Computed values

| Formula | Space group | Case | Theory | Mean electron effective mass [electron masses] |
|---|---|---|---|---|
| orthorhombic In2Ga3P4As | Imm2 | ε_biax = -1.6% in the (010) plane | revPBE | 0.08 |